ordered Cd₀.₅Zn₀.₅Te (R3m), +2.25% [11̄00]/[112̄0] shear strain by SevenNet-l3i5 (machine-learned potential) => E_strain 0.890 meV per atom, tangential stress 0.385 GPa